| Crystal | Case | Method | Remark | Result |
|---|---|---|---|---|
| NH2O⁻-induced rupture of the Si–Si bond in the model silicon cluster SiH3-SiH3 in water | 3 additional explicit H₂O, etchant at 1 mol L⁻¹, associative reaction path | DLPNO-CCSD(T)/CBS//B3LYP-D4 plus ωB97M-V/SMD solvation | this method missed its lab check | Gibbs free energy barrier at 25 °C (largest rise from the reactants or any preceding minimum) 49.1 kJ mol⁻¹; common logarithm of the transition-state theory (TST) rate per bond per second in 1 molar etchant at 25 °C 4.2 |
| oxidative attack of H2O2 on the Si–Si bond of SiH2(SiH3)–SiH3 (a cluster representing silicon) in water | 1 extra explicit H2O, etchant concentration 1 mol/L, multi-step oxidative route | r2SCAN-D4/SMD//B3LYP-D4 | this method missed its lab check | Gibbs free energy barrier at 25 °C (largest rise from the reactants or any preceding minimum) 132.7 kJ mol⁻¹; common logarithm of the transition-state theory (TST) rate per bond per second in 1 molar etchant at 25 °C -10.5 |
| H3PO4-assisted Si-O hydrolysis step in aqueous etching of SiO2 (modeled by the SiF3-OSi(OH)F2 cluster) | 3 additional explicit waters, etchant concentration 1 mol/L, associative mechanism, alternative to the lowest-energy path located | ωB97M-V/C-PCM//B3LYP-D4 | this method missed its lab check; rough, as a constrained structure stands in for a saddle | Gibbs free energy barrier at 25 °C (largest rise from the reactants or any preceding minimum) 60.7 kJ mol⁻¹ |
| aqueous cleavage of the Si-O bond of Si(OH)3-OAs(OH)2 (a cluster model of arsenic-doped oxide) by F⁻ with NH4⁺ | 3 more waters included explicitly, 1 mol dm⁻³ etchant with its components already associated, proceeds associatively | ωB97M-V/SMD//B3LYP-D4 | this method missed its lab check | Gibbs free energy barrier at 25 °C (largest rise from the reactants or any preceding minimum) 46.5 kJ mol⁻¹; log10 of the Eyring rate constant per bond (s⁻¹) at 25 °C and 1 M preassociated etchant 4.6 |
| Si–Ge bond cleavage in SiF3-Ge(SiH3)3 (a cluster model of SiGe) by OH⁻ in aqueous solution | 3 additional explicit H₂O, etchant at 1 mol L⁻¹, associative reaction path | PBE0-D3(BJ)/SMD//B3LYP-D4 | this method missed its lab check; rough, as its top isn't a saddle; ωB97M-V's barriers for Ge and SiGe are far above those from measured etch rates | Gibbs free energy barrier at 25 °C (largest rise from the reactants or any preceding minimum) 38.2 kJ mol⁻¹; common logarithm of the transition-state theory (TST) rate per bond per second in 1 molar etchant at 25 °C 6.1 |
| oxidative reaction of the HO2⁻ ion with the Ge–Ge linkage of GeH2(GeH3)–GeH3 (a molecular model of germanium) in aqueous medium | oxidation by a one-step mechanism, 1 mol dm⁻³ etchant, 6 explicit water molecules added | ωB97M-V/C-PCM//B3LYP-D4 | this method missed its lab check; probably too high, as this functional overestimates saddles with a long O-O bond; ωB97M-V's barriers for Ge and SiGe are far above those from measured etch rates | Gibbs free energy barrier at 25 °C (largest rise from the reactants or any preceding minimum) 122.0 kJ mol⁻¹; common logarithm of the transition-state theory (TST) rate per bond per second in 1 molar etchant at 25 °C -8.6 |
| aqueous oxidation of the Ge-Si bond of Ge(OH)2-Si on an edge of a ten-atom cage cut from silicon and capped with H, as on a (100) face, with Si elsewhere (a cluster model of SiGe) by peracetic acid | explicit solvation by 3 extra H2O, etchant conc. 1 M, nonconcerted oxidation, alternate mechanism to the lowest found | LC-ωPBE-D3(BJ)/SMD//B3LYP-D4 | this method missed its lab check; ωB97M-V's barriers for Ge and SiGe are far above those from measured etch rates | Gibbs free energy barrier at 25 °C (largest rise from the reactants or any preceding minimum) 120.5 kJ mol⁻¹ |
| aqueous cleavage of the Si-P bond of SiH2(OH)-PH2 (a cluster model of phosphorus-doped silicon) by HF with H3O⁺ | 3 more waters included explicitly, 1 mol dm⁻³ etchant with its components already associated, proceeds associatively | PBE0-D3(BJ)/SMD//B3LYP-D4 | this method missed its lab check | Gibbs free energy barrier at 25 °C (largest rise from the reactants or any preceding minimum) 51.0 kJ mol⁻¹; log10 of the Eyring rate constant per bond (s⁻¹) at 25 °C and 1 M preassociated etchant 3.9 |
| aqueous-phase scission of the silicon–oxygen bond in Si(OH)F2-OSiH3 (a molecular model for SiO2) by H3PO4 | 1 additional explicit water molecule(s), etchant 1 mol/L, associative pathway | r2SCAN-D4/SMD//B3LYP-D4 | this method missed its lab check | Gibbs free energy barrier at 25 °C (largest rise from the reactants or any preceding minimum) 52.3 kJ mol⁻¹; common logarithm of the transition-state theory (TST) rate per bond per second in 1 molar etchant at 25 °C 3.6 |
| aqueous-phase scission of the hafnium–oxygen bond in Hf(OH)3-OHf(OH)3 (a molecular model for HfO2) by HF | microsolvated with 1 extra explicit H₂O, c(etchant) = 1 mol L⁻¹, new group adds to the metal first | r2SCAN-D4/SMD//B3LYP-D4 | this method missed its lab check; the metal has fewer neighbors than in many solids, so may react far more easily than its film; the metal may hold too few waters; ωB97M-V's barriers on metals are below measured ones; forms with a further bridge, which can be much lower, were left out | Gibbs free energy barrier at 25 °C (largest rise from the reactants or any preceding minimum) 64.4 kJ mol⁻¹; common logarithm of the transition-state theory (TST) rate per bond per second in 1 molar etchant at 25 °C 1.5 |
| scission by HF(aq) with H3PO4(aq) of the Si–N bond in the Si(NH2)3-NH2 cluster model of SiN_x | second alternative pathway (not the lowest found), associative, +3 explicit H2O, 1 M etchant preassociated | ωB97M-V/SMD//B3LYP-D4 | this method missed its lab check; rough, as a constrained structure stands in for a saddle; ωB97M-V's Si-N barriers are far below those from measured etch rates | Gibbs free energy barrier at 25 °C (largest rise from the reactants or any preceding minimum) 48.1 kJ mol⁻¹ |
| aqueous cleavage of the Si-Si bond of SiH2-SiH2 in the ring SiH2(SiH2)5 (a cluster model of amorphous silicon) by HF | 3 additional explicit H₂O, etchant at 1 mol L⁻¹, associative reaction path | PBE0-D3(BJ)/SMD//B3LYP-D4 | this method missed its lab check | Gibbs free energy barrier at 25 °C (largest rise from the reactants or any preceding minimum) 106.2 kJ mol⁻¹; common logarithm of the transition-state theory (TST) rate per bond per second in 1 molar etchant at 25 °C -5.8 |
| the aqueous oxidation of the Si-Si bond of Si(NH2)3-SiH3 (a cluster model of silicon-rich nitride) by H2O2 | 3 further explicit waters, etchant at 1 mol/L, multistep oxidation | DLPNO-CCSD(T)/CBS//B3LYP-D4 plus ωB97M-V/SMD solvation | this method missed its lab check | Gibbs free energy barrier at 25 °C (largest rise from the reactants or any preceding minimum) 56.1 kJ mol⁻¹; common logarithm of the transition-state theory (TST) rate per bond per second in 1 molar etchant at 25 °C 3.0 |
| rupture of the Ga–O linkage in [Ga(OH)3-OSi(OH)3]⁻, a cluster model of gallium silicate, on reaction with OH⁻ under aqueous conditions | 3 more waters included explicitly, 1 mol dm⁻³ etchant, proceeds by hydrolysis | LC-ωPBE-D3(BJ)/SMD//B3LYP-D4 | this method missed its lab check; continuum solvation is poor at so high a charge; the metal has fewer neighbors than in many solids, so may react far more easily than its film; the metal may hold too few waters; ωB97M-V's barriers on metals are below measured ones; forms with a further bridge, which can be much lower, were left out | Gibbs free energy barrier at 25 °C (largest rise from the reactants or any preceding minimum) 33.4 kJ mol⁻¹; common logarithm of the transition-state theory (TST) rate per bond per second in 1 molar etchant at 25 °C 6.9 |
| breaking of the germanium-germanium bond in GeH2(GeH3)-GeH3 (a molecular model of germanium) by the HF2⁻ ion in water | 1 extra explicit H2O, 1 M etchant, direct path, no adduct | ωB97M-V/SMD//B3LYP-D4 | this method missed its lab check; a lower path may exist; with so few waters the barrier may be far off; ωB97M-V's barriers for Ge and SiGe are far above those from measured etch rates | Gibbs free energy barrier at 25 °C (largest rise from the reactants or any preceding minimum) 141.0 kJ mol⁻¹; common logarithm of the transition-state theory (TST) rate per bond per second in 1 molar etchant at 25 °C -11.9; common logarithm of the per-bond second-order rate constant k2 in L mol⁻¹ s⁻¹ (Eyring theory, 25 °C, infinite dilution) -11.9 |
| Si–N bond scission by NH4⁺/HF2⁻ in water for the Si(NH2)(OH)2-N(SiH3)2 cluster model of silicon nitride | 3 more waters included explicitly, 1 mol dm⁻³ etchant with its components already associated, proceeds associatively | ωB97M-V/C-PCM//B3LYP-D4 | this method missed its lab check; probably overstates the barrier, as another protonated group would leave first; ωB97M-V's Si-N barriers are far below those from measured etch rates | Gibbs free energy barrier at 25 °C (largest rise from the reactants or any preceding minimum) 34.1 kJ mol⁻¹; log10 of the Eyring rate constant per bond (s⁻¹) at 25 °C and 1 M preassociated etchant 6.8 |
| Si–O bond cleavage in SiF3-OSiH3 (a cluster model of SiO2) by HF2⁻ in aqueous solution | +3 explicit H2O, 1 M etchant, associative route, 2nd alternative to the lowest route found | ωB97M-V/SMD//B3LYP-D4 | this method missed its lab check; rough, as a constrained structure stands in for a saddle | Gibbs free energy barrier at 25 °C (largest rise from the reactants or any preceding minimum) 31.0 kJ mol⁻¹ |
| the aqueous cleavage of the Si-N bond of Si(OH)3-NH2 (a cluster model of silicon nitride) by HF2⁻ | 1 further explicit water, etchant at 1 mol/L, associative path | DLPNO-CCSD(T)/CBS//B3LYP-D4 plus ωB97M-V/SMD solvation | this method missed its lab check; with so few waters the barrier may be far off; ωB97M-V's Si-N barriers are far below those from measured etch rates | Gibbs free energy barrier at 25 °C (largest rise from the reactants or any preceding minimum) 49.8 kJ mol⁻¹; common logarithm of the transition-state theory (TST) rate per bond per second in 1 molar etchant at 25 °C 4.1 |
| bond-breaking attack by aqueous HF, with H3PO4 present, on the Si–O bond of the low-k SiOCH model cluster Si(OSiH3)(CH3)2–OSiH3 | 3 more waters included explicitly, 1 mol dm⁻³ etchant with its components already associated, proceeds associatively | r2SCAN-D4/SMD//B3LYP-D4 | this method missed its lab check | Gibbs free energy barrier at 25 °C (largest rise from the reactants or any preceding minimum) 82.4 kJ mol⁻¹; log10 of the Eyring rate constant per bond (s⁻¹) at 25 °C and 1 M preassociated etchant -1.6 |
| the aqueous cleavage of the Si-Si bond of SiH(OSiH3)2-SiH3 (a cluster model of silicon's native oxide) by HF2⁻ with NH4⁺ | 3 further explicit waters, etchant at 1 mol/L, its parts already together, an alternative to the lowest path found, associative path | PBE0-D3(BJ)/SMD//B3LYP-D4 | this method missed its lab check | Gibbs free energy barrier at 25 °C (largest rise from the reactants or any preceding minimum) 79.9 kJ mol⁻¹ |
| the aqueous oxidation of the Si-Si bond of SiF3-SiH2SiH3 (a cluster model of silicon) by HO2⁻ | 3 further explicit waters, etchant at 1 mol/L, an alternative to the lowest path found, multistep oxidation | LC-ωPBE-D3(BJ)/SMD//B3LYP-D4 | this method missed its lab check; rough, as a constrained structure stands in for a saddle | Gibbs free energy barrier at 25 °C (largest rise from the reactants or any preceding minimum) 62.2 kJ mol⁻¹ |
| Ga-O bond-breaking reaction in aqueous etching of Ga silicate by the F⁻ ion (cluster model Ga(OH)2(H2O)-OSi(OH)3) | extra explicit H2O: 3, etchant: 1 mol/L, path: alternative to lowest found, mechanism: metal binds incoming group first | ωB97M-V/SMD//B3LYP-D4 | this method missed its lab check; the metal has fewer neighbors than in many solids, so may react far more easily than its film; the metal may hold too few waters; ωB97M-V's barriers on metals are below measured ones; forms with a further bridge, which can be much lower, were left out | Gibbs free energy barrier at 25 °C (largest rise from the reactants or any preceding minimum) 55.2 kJ mol⁻¹ |
| aqueous cleavage of the Si-H bond of SiH(NH2)2-H (a cluster model of hydrogen-rich nitride or polysilazane) by HF | 3 additional explicit H₂O, etchant at 1 mol L⁻¹, associative reaction path | LC-ωPBE-D3(BJ)/SMD//B3LYP-D4 | this method missed its lab check; probably overstates the barrier, as another protonated group would leave first | Gibbs free energy barrier at 25 °C (largest rise from the reactants or any preceding minimum) 87.1 kJ mol⁻¹; common logarithm of the transition-state theory (TST) rate per bond per second in 1 molar etchant at 25 °C -2.5 |
| aqueous Cd–Te oxidation reaction between Br2 and the Cd(OH)(H2O)2–TeH molecular cluster model of CdTe | explicit solvation by 3 extra H2O, etchant conc. 1 M, nonconcerted oxidation, alternate mechanism to the lowest found | PBE0-D3(BJ)/SMD//B3LYP-D4 | this method missed its lab check; rough, as a constrained structure stands in for a saddle; the vibrations don't confirm a saddle; the metal has fewer neighbors than in many solids, so may react far more easily than its film; the metal may hold too few waters; ωB97M-V's barriers on metals are below measured ones | Gibbs free energy barrier at 25 °C (largest rise from the reactants or any preceding minimum) 15.7 kJ mol⁻¹ |
| aqueous-phase scission of the hafnium–oxygen bond in HfF3-OHf(OH)3 (a molecular model for HfO2) by HF | with 3 extra explicit water molecules and 1 M etchant, route where the new group first attaches to the metal | ωB97M-V/C-PCM//B3LYP-D4 | this method missed its lab check; the metal has fewer neighbors than in many solids, so may react far more easily than its film; the metal may hold too few waters; ωB97M-V's barriers on metals are below measured ones; forms with a further bridge, which can be much lower, were left out | Gibbs free energy barrier at 25 °C (largest rise from the reactants or any preceding minimum) 73.0 kJ mol⁻¹; common logarithm of the transition-state theory (TST) rate per bond per second in 1 molar etchant at 25 °C 0.0 |
| Si-Si bond-breaking attack of NH2O⁻(aq) on the SiH2(OH)-SiH3 cluster model of silicon | 3 additional explicit H₂O, etchant at 1 mol L⁻¹, associative reaction path | PBE0-D3(BJ)/SMD//B3LYP-D4 | this method missed its lab check | Gibbs free energy barrier at 25 °C (largest rise from the reactants or any preceding minimum) 39.7 kJ mol⁻¹; common logarithm of the transition-state theory (TST) rate per bond per second in 1 molar etchant at 25 °C 5.8 |